Computed values

With PBE, we obtain for TiNbMoSi6 (P2) an electronic DOS in a window of about ±0.2 eV centered on the Fermi energy of 0.334 states/eV per atom.
With r2SCAN, we obtain for CsZnMnF6 (Imma) a maximum site-projected spin moment of 3.740 Bohr magnetons.
With PBEsol, we obtain for In2AlAs3 (P3m1) a cell volume per atom of 26.4 Å^3/atom.
With GFN1-xTB (tight binding), we obtain for CSi7 (Pm) an electronic DOS in a window of about ±0.2 eV centered on the Fermi energy of 0.052 states/eV per atom, a Voigt–Reuss–Hill shear modulus of 50.96 GPa, a VRH-averaged elastic modulus E of 129.2 GPa, a ν (Hill average) of 0.268, an empirically estimated Vickers hardness of 7.694 GPa and a longitudinal acoustic velocity (polycrystalline average) of 8.376 km/s.